First-principles data

PBEsol0 run on Al1 Ga1 N6 Sc4 (C2/m), (001) biaxial strain, ε = +0.8% finished: calculated band gap = 2.42 eV
SCAN run on CuAu-ordered InGaSb2, under uniaxial strain of +2% in the [110] direction finished: volume = 31.8 Å³ per atom